Calculations on BN in No. 194 (started as NiAs type) with HSE06@PBE yield a calculated energy gap of 2.63 eV. When BN (h-BN, P63/mmc) is measured, the band gap is 6.1 eV.